Crystal  System  Functional  Remark  Result
amorphous InGaZnO4  Ga atom (bonded to 5 O at 1.88 to 2.00 Å), defect-free, quenched sample 6  LAK on r2SCAN geometries  such values missed their lab check; a learned potential made the glass  C_Q(⁷¹Ga) 16.6 MHz
an O vacancy in amorphous In-Ga-Zn oxide (In:Ga:Zn = 1:3:2)  mean over 4 sites with 3 Ga around the O site  DFT-HSE06  a learned potential made the glass; not checked against measurements  lowest single-hop migration barrier of the vacancy in charge state +2 0.75 eV